Calculated properties

## amorphous oxide of In and Ga in the atomic ratio 1:1, O atom (bonded to 1 In and 2 Ga; 2.66 Å from the defect) at two interstitial H from a split H2 (charge 0; as one H on metal and a hydroxyl; the metals nearest to either H are In at 1.8 Å, Ga at 2.3 Å, In at 2.7 Å, In at 2.7 Å and In at 2.8 Å)
HSE06 on r2SCAN geometries results
remark: such values missed their lab check; a learned potential made the glass
C_Q (e²qQ/h) of ¹⁷O: 6.15 MHz

## amorphous oxide of Ga and Zn in the atomic ratio 1:1, O atom (bonded to 1 Ga and 3 Zn; to 4 Zn without the defect; 2.40 Å from the defect) at an O vacancy (charge +2; the missing O was bonded to 2 Ga and 2 Zn; nearest metals Ga at 1.9 Å, Zn at 2.2 Å, Zn at 2.3 Å, Ga at 3.3 Å and Zn at 3.6 Å)
LAK on r2SCAN geometries results
remark: such values missed their lab check; a learned potential made the glass; includes a lasting rearrangement of the glass
C_Q (e²qQ/h) of ¹⁷O: -4.50 MHz

## amorphous InGaZnO_x (In/Ga/Zn molar ratio 4/1/1), O atom (bonded to 2 In and 1 Zn; 3.12 Å from the defect) at an O vacancy holding one H (charge +1; as H on metal; the missing O was bonded to 3 In and 1 Zn; nearest metals In at 2.2 Å, In at 2.3 Å, Zn at 2.5 Å, In at 2.6 Å and Ga at 3.3 Å)
HSE06 on r2SCAN geometries results
remark: such values missed their lab check; a learned potential made the glass
C_Q (e²qQ/h) of ¹⁷O: 5.65 MHz

## amorphous InGaZnO_x (In/Ga/Zn molar ratio 1/3/6), O atom (bonded to 1 In, 2 Ga and 1 Zn at 1.90 to 2.18 Å), pristine, quenched model 5
r2SCAN with semicore states results
remark: such values missed their lab check; a learned potential made the glass
C_Q (e²qQ/h) of ¹⁷O: -1.92 MHz

## amorphous oxide of Ga and Zn in the atomic ratio 1:5, O atom (bonded to 1 Ga and 3 Zn; 2.81 Å from the defect) at an O vacancy holding one H (charge +1; as H on metal; the missing O was bonded to 1 Ga and 2 Zn; nearest metals Ga at 1.8 Å, Zn at 1.9 Å, Zn at 2.4 Å, Zn at 3.3 Å and Zn at 3.6 Å)
HSE06 on r2SCAN geometries results
remark: such values missed their lab check; a learned potential made the glass
C_Q (e²qQ/h) of ¹⁷O: 2.80 MHz

## amorphous InGaZnO_x (In/Ga/Zn molar ratio 1/4/1), O atom (bonded to 1 In and 2 Ga; 3.49 Å from the defect) at an O vacancy holding one H (charge -1; as H on metal; the missing O was bonded to 2 Ga and 1 Zn; nearest metals Zn at 1.6 Å, Ga at 1.7 Å, Ga at 1.9 Å, Ga at 3.2 Å and Ga at 3.2 Å)
DFT-r2SCAN results
remark: such values missed their lab check; a learned potential made the glass; metals trap two of the electrons, and in HSE06 such forms are almost never as stable as charge +1
C_Q (e²qQ/h) of ¹⁷O: 4.26 MHz
EFG asymmetry parameter η: 0.43

## amorphous InGaZnO_x (In/Ga/Zn molar ratio 1/1/2), O atom (bonded to 3 In and 1 Zn; 2.68 Å from the defect) at interstitial H (charge -1; as a hydroxyl; nearest metals Zn at 2.4 Å, In at 2.6 Å, In at 2.7 Å, Ga at 2.9 Å and Zn at 2.9 Å)
DFT-r2SCAN results
remark: such values missed their lab check; a learned potential made the glass; it may ionize in a larger cell; metals trap two of the electrons, and in HSE06 such forms are almost never as stable as charge +1; includes a lasting rearrangement of the glass; the sign means little, as η is near 1
C_Q (e²qQ/h) of ¹⁷O: 1.37 MHz
EFG asymmetry parameter η: 0.90

## amorphous oxide of Ga and Zn in the atomic ratio 5:1, O atom (bonded to 3 Ga; 2.79 Å from the defect) at interstitial H (charge -1; as a hydroxyl; nearest metals Zn at 2.2 Å, Ga at 2.6 Å, Ga at 2.7 Å, Ga at 2.8 Å and Ga at 2.9 Å)
LAK on r2SCAN geometries results
remark: such values missed their lab check; a learned potential made the glass; metals trap two of the electrons; includes a lasting rearrangement of the glass
C_Q (e²qQ/h) of ¹⁷O: 4.37 MHz